Calculated properties

Within r2SCAN+rVV10, the reaction SiH2* → SiH* + H* (decomposition of an adsorbed fragment; the group's H moves to a surface Ge atom that is two bonds from its site) bridging the two atoms of one dimer (Ge and Ge) on otherwise clean Ge(001)-2×1 at ε∥ = −1.5% (surface cell area 2.48 nm²) is found to have a length of the new H-Ge bond in the product of 1.54 Å.